[HSE06] SrGeS2 (space group R-3m): calculated minimum direct band gap = 2.349 eV
[MS-PBEl] Al1 Sn2 Y1 (space group I4/mmm) (remark: doubtful: it includes the strain energy of another functional's geometry): E_f = -0.4 eV per atom
[PBEsol] Al4P3As (space group Amm2): longitudinal wave speed c_L in a polycrystal = 7.220 km s⁻¹, v_t (polycrystal) = 4.026 km s⁻¹, Debye temperature derived from elastic moduli = 483.6 K
[PBEsol] Pt3Rh (space group Pm-3m) (remark: doubtful): average electron speed at the Fermi level = 3.204 10⁵ m/s
[PBEsol] C2 Ga1 Ge1 V4 (space group P-6m2): ρ(300 K) = 19 micro-ohm cm
[EAM (force field)] 4H-elemental silver, ε_[11-20] = +1.2%, uniaxial: lowest optical phonon frequency at Γ (imaginary shown as negative) = 54.28 cm⁻¹
[PET-OMAD-S (machine-learned potential)] C2 Ge1 P1 Zr4 (space group P-6m2): polycrystalline shear modulus in the Voigt-Reuss-Hill approximation = 95.44 GPa, E_VRH = 236.6 GPa, elastic modulus C11 = 251.5 GPa, elastic modulus C12 = 96.39 GPa, elastic modulus C13 = 95.51 GPa, elastic modulus C33 = 288.1 GPa
[HSE06+D3(BJ)] Po3 S2 Se4 (space group P1): calculated bandgap energy = 1.2 eV
[PBEsol] CaNbSbO6 (space group Cm): electron effective mass m* = 0.71 m0
[SG4] LuIn2S4 (space group Imma): D(E) averaged from about 0.4 eV below to about 0.4 eV above E_F = 0.337 states/eV per atom
[PET-MAD-S 1.6+D3(BJ) (machine-learned potential)] Cd1 Hg1 Se4 Zn2 (space group Cm): mean atomic volume = 25 Å^3/atom
[HSE06] Tl1 Zr2 (space group I4/mmm): E_f = -0.2 eV per atom
[AM05] Mo2 Ta1 Ti1 (space group C2/m): E_f = -0.1 eV per atom
[r2SCAN+D3(BJ)] In3As2Sb (space group P3m1): calculated bandgap energy = 0.0 eV
[r2SCAN] cesium hexachloroantimonate(V) (space group R-3), biaxially strained by +2.4% in the (0001) plane: lowest optical phonon frequency at Γ (imaginary shown as negative) = 32.42 cm⁻¹, ε_∞ (isotropic average) = 2.775, orientationally averaged refractive index in the long-wavelength limit = 1.666, linear birefringence (e-ray index minus o-ray index) = 0.035
[LAK] As4 Cu1 Ta2 (space group P-4m2), with the lattice vectors of Zr2CuAs4: calculated bandgap energy = 0.0 eV
[PET-OMat-S (machine-learned potential)] Al2 C4 Mo3 W3 (space group P-3m1): polycrystalline shear modulus in the Voigt-Reuss-Hill approximation = 102.4 GPa, E_VRH = 265.6 GPa, elastic modulus C11 = 338.8 GPa, elastic modulus C12 = 126.5 GPa, elastic modulus C13 = 175.8 GPa, elastic modulus C33 = 330.9 GPa
[r2SCAN] C1 Ga1 Mo2 (space group P-6m2): calculated density = 8.721 g/cc, mean NN distance = 2.314 Å, cell length a = 2.912 Å, cell length c = 7.096 Å, shortest Mo nearest-neighbor distance = 2.168 Å; vs experiment: C1 Ga1 Mo2 (P63/mmc): density = 8.79 g/cm³ (theoretical density from lattice parameters)
[PET-OMAD-S (machine-learned potential)] Al1 In3 O8 Zn2 (space group R-3m): elastic modulus C44 = 61.52 GPa, VRH Poisson's ratio = 0.316, longitudinal wave speed c_L in a polycrystal = 6.157 km s⁻¹, v_t (polycrystal) = 3.194 km s⁻¹, Debye temperature derived from elastic moduli = 466.1 K
[rVV10] LiS8 (space group P-1), at 3 GPa: lowest optical phonon frequency at Γ (imaginary shown as negative) = 46.96 cm⁻¹
[evGW0@PBEsol] Al1 Ga1 In2 P4 (space group R3m): calculated bandgap energy = 1.8 eV; vs experiment: Al0.25Ga0.25In0.5P (alloy, F-43m): band gap = 2.25 eV (disordered alloy, at direct-indirect crossover composition)
[r2SCAN+D3(BJ)] vanadium dibromide (space group P-3m1): cell length a = 3.799 Å, cell length c = 6.134 Å, calculated density = 4.564 g/cc, mean NN distance = 2.637 Å, average distance from Br to its 3 nearest neighbors = 2.637 Å; vs experiment: a = 3.78, c = 6.23 Å (CdI2 type, 298 K), density = 4.58 g/cm³ (298 K)
[r2SCAN-L] Sb1 Se1 Y1 (space group I4/mmm): E_f = -1.4 eV per atom
[OFR2] Ga2 Mn1 Pt3 (space group P-3m1) (remark: not the ground state): D(E) averaged from about 0.2 eV below to about 0.2 eV above E_F = 0.411 states/eV per atom, spin polarization around the Fermi energy = -4.26 %, largest local magnetic moment (spin contribution) = 3.873 Bohr magnetons